Simulation summary

formula & symmetry & case & theory & remark & result \\
\hline
InN3W & #26 & - & SG4 & - & optical transition energy (median) 3.697 eV \\
ordered Ge1.5Si1.5C & #25 & -3.6% uniaxial strain along [001] & TASK & - & optical transition energy (median) 5.211 eV \\
BiCa2O9ScSn2 & #65 & - & PBEsol & - & optical transition energy (median) 6.103 eV \\
alpha-NO2 & - & - & r2SCAN+D4 & - & optical transition energy (median) 5.792 eV \\
Ga2Mg2O5 & #194 & on the lattice of Mg2In2O5 & HSE06+BSE & - & optical transition energy (median) 6.351 eV \\
Li3O4P & #215 & - & MS0 & - & optical transition energy (median) 13.93 eV \\
SeO2 & P42/mbc & - & r2SCAN+rVV10 & - & optical transition energy (median) 7.209 eV \\
Na2LiCu3C6 & R32 & - & PBEsol & - & optical transition energy (median) 4.020 eV \\
CoSnTe & #14 & - & r2SCAN & - & optical transition energy (median) 2.100 eV \\
CdCsF5Na2 & #71 & - & r2SCAN & - & optical transition energy (median) 13.96 eV \\
Cs2MgZnAg2S4 & C222 & - & r2SCAN & - & optical transition energy (median) 6.384 eV \\
BeCd3S3Te & #38 & - & HSE06+BSE & - & optical transition energy (median) 5.154 eV \\
MgPb3S3Se & #160 & +4.5% biaxial strain in the (0001) plane & PBEsol & - & optical transition energy (median) 3.036 eV; ΔE vs. the undeformed cell 24.49 meV/atom; average in-plane stress (σxx + σyy)/2 (tensile > 0) 3.462 GPa \\
Mg4SSe2Te & #40 & - & HSE06 & - & optical transition energy (median) 7.067 eV; ΔE vs. I-42m order 13.57 meV/atom \\
BiF3 & P63/mmc & at 10 GPa & PBEsol & - & optical transition energy (median) 7.929 eV \\
Cl3Ge & #148 & at 3 GPa & G0W0+BSE & - & optical transition energy (median) 10.82 eV \\
CS2 & #64 & -2.4% biaxial strain in the (001) plane & HLE16 & - & optical transition energy (median) 4.304 eV \\
F2O3Te2 & #2 & +3.6% uniaxial strain along [100], other dimensions held & r2SCAN+D3(BJ) & - & optical transition energy (median) 7.404 eV; ΔE vs. the undeformed cell 1.626 meV/atom; uniaxial normal stress (compression negative) 1.482 GPa \\
Ga4N3P & #8 & - & LAK & - & optical transition energy (median) 6.829 eV \\
CuS2Y & #115 & - & WC & - & optical transition energy (median) 4.249 eV \\
Pb2Li2STeF2 & P4mm & - & HSE06+BSE & - & optical transition energy (median) 4.314 eV \\
PbS & Cmcm & at 4 GPa & HSE06 & - & optical transition energy (median) 3.775 eV \\
O5SeSn & #15 & at 3 GPa & r2SCAN & - & optical transition energy (median) 9.569 eV \\
CdGeP2 chalcopyrite & - & +0.8% biaxial strain in the (110) plane & HLE17 & - & optical transition energy (median) 4.183 eV \\
Ba2GeS3 & #15 & - & r2SCAN & - & optical transition energy (median) 4.920 eV \\
Ba2O2SnTe2 & #11 & - & PBEsol & - & optical transition energy (median) 4.822 eV \\
HNaSe & #129 & - & LDA & - & optical transition energy (median) 6.016 eV \\
Ruddlesden-Popper Ba2O4Zr & #139 & - & r2SCAN & - & optical transition energy (median) 8.846 eV \\
BeCu2GeS4 & I-4 & - & MGGAC & - & optical transition energy (median) 6.369 eV \\
O2Si & #182 & - & HSE06+BSE & - & optical transition energy (median) 11.24 eV \\
Bi2LiNbO6 & #146 & R3 order with 40% unlike pairs & r2SCAN & doubtful: a label or description may not fit the structure that was computed & optical transition energy (median) 6.191 eV; total energy with respect to the R3 configuration with 71% unlike-atom pairs 74.53 meV/atom \\
wurtzite-derived N2SiZn & - & +5.4% shear strain between [100] and [010] & v2-sregTM & - & optical transition energy (median) 8.747 eV \\